Calculations on a sheet of Ga6Te3SeS2 with PET-OMAD-S (machine-learned potential) yield a highest zone-center phonon frequency of the computed cell of 299.7 cm^-1.
With DFT-PBEsol, we obtain for the (010) surface of FeAsCl (space group Pmn21) (17.2 Å film) (remark: doubtful) an electron affinity χ of 4.73 eV.